Relaxed structures from a DFT study of these cases:
- bulk wurtzite GaN; stress-free
- bulk cubic perovskite SrVO3; stress-free
- a shorted capacitor of wurtzite GaN (0001) between VO2-ended SrVO3(001) electrodes; 8 cation planes thick, cubic perovskite SrVO3 strained to fit the film, abrupt single-domain model

They can include metastable forms, forms that only their symmetry keeps from distorting, and reference structures, such as a clean host or a free molecule. Many lattices were held, and may come from another functional. Learned potentials proposed many of the starting structures, and made any amorphous part.

A periodic stack of film and electrode (40 Ga, 40 N, 33 O, 9 Sr and 12 V atoms), relaxed in r2SCAN+rVV10 with its third lattice vector free:
134
Lattice="0 5.5101 0 -7.9532 2.7551 0 -0.5352 1.6846 35.045" pbc="T T T"
Ga -6.478 5.479 0.025
Ga -7.857 8.232 0.027
N -3.189 5.5 1.843
N -4.74 2.747 1.924
N -1.637 2.746 1.925
N -6.355 5.536 2.002
N -7.976 8.289 2.003
Ga -6.357 3.681 2.535
Ga -7.974 6.435 2.54
Ga -1.615 0.921 2.552
Ga -3.189 3.681 2.559
Ga -4.764 6.432 2.553
N -1.61 0.928 4.518
N -6.357 3.675 4.516
N -3.186 3.695 4.516
N -7.967 6.429 4.519
N -4.762 6.438 4.518
Ga -4.774 2.765 5.134
Ga -1.598 2.764 5.134
Ga -6.365 5.516 5.117
Ga -7.958 8.273 5.115
Ga -3.186 5.522 5.154
N -4.77 2.763 7.101
N -1.594 2.762 7.1
N -6.362 5.519 7.092
N -3.183 5.516 7.113
N -7.954 8.275 7.09
Ga -1.588 0.925 7.713
Ga -6.364 3.682 7.709
Ga -3.181 3.677 7.72
Ga -7.953 6.439 7.705
Ga -4.776 6.437 7.716
N -6.362 3.681 9.681
N -3.181 3.681 9.684
N -7.953 6.439 9.676
N -4.772 6.438 9.683
N -1.589 6.437 9.68
Ga -4.77 2.763 10.299
Ga -1.588 2.764 10.293
Ga -6.364 5.519 10.293
Ga -3.18 5.519 10.291
Ga -7.954 8.273 10.298
N -4.763 2.766 12.271
N -1.586 2.764 12.259
N -6.361 5.519 12.261
N -3.18 5.519 12.257
N -7.956 8.275 12.272
Ga -6.359 3.682 12.876
Ga -3.167 3.689 12.88
Ga -7.952 6.433 12.879
Ga -4.769 6.434 12.873
Ga -1.6 6.443 12.88
N -6.357 3.678 14.843
N -7.946 6.431 14.845
N -4.768 6.43 14.841
N -3.145 3.69 14.851
N -1.617 6.445 14.851
Ga -4.743 2.767 15.428
Ga -7.971 8.281 15.428
Ga -1.565 2.758 15.489
Ga -6.355 5.514 15.46
Ga -3.197 5.513 15.488
N -4.687 2.784 17.367
N -6.352 5.521 17.43
N -8.018 8.296 17.368
N -1.51 2.74 17.5
N -3.241 5.495 17.495
Ga -6.35 3.666 18.041
Ga -7.875 6.515 18.025
Ga -4.828 6.513 18.026
Ga -3.117 3.635 18.059
Ga -1.635 6.387 18.065
O -2.559 3.826 19.93
O -2.202 6.575 19.927
O -7.755 6.741 19.967
O -4.955 6.735 19.969
V -1.024 2.545 20.345
V -6.366 8.214 20.315
O -7.665 4.035 20.395
O -5.054 4.034 20.399
V -3.744 5.291 20.352
O -1.137 2.704 22.122
O -3.623 5.457 22.124
O -6.358 7.962 22.199
Sr -3.739 2.622 22.256
Sr -6.359 5.38 22.263
Sr -1.027 5.382 22.259
O -7.686 4.003 24.023
O -5.031 4.002 24.023
V -1.07 2.634 24.146
O -2.392 4.001 24.094
O -5.02 6.749 24.113
O -7.699 6.752 24.111
O -2.377 6.754 24.093
V -6.36 8.124 24.109
V -3.696 5.388 24.158
O -1.056 2.601 25.998
O -3.717 5.357 26.011
O -6.359 8.154 26.005
Sr -3.72 2.624 26.076
Sr -6.358 5.377 26.082
Sr -1.059 5.38 26.088
O -7.691 3.999 27.913
O -5.032 4 27.923
O -2.39 3.997 27.914
O -5.032 6.749 27.915
O -7.691 6.753 27.893
O -2.398 6.751 27.915
V -1.056 2.624 27.995
V -3.714 5.378 28.022
V -6.378 8.134 27.989
O -1.072 2.623 29.736
O -6.356 8.122 29.733
O -3.712 5.368 29.805
Sr -3.717 2.618 29.89
Sr -6.419 5.372 30.12
Sr -1.012 5.375 30.126
O -5.018 4.041 31.85
O -2.418 4.043 31.852
O -5.011 6.678 31.854
O -2.427 6.68 31.855
O -8.027 5.335 32.144
O -7.366 8.092 32.143
V -3.72 5.353 32.262
V -1.651 2.601 32.532
V -5.788 8.109 32.529
N -3.724 5.36 34.154
N -2.078 2.606 34.353
N -5.369 8.115 34.351
N -6.879 5.384 34.576
N -0.573 5.384 34.571
Ga -3.723 7.202 34.929
Ga -5.352 4.483 34.999
Ga -2.1 4.482 35.002
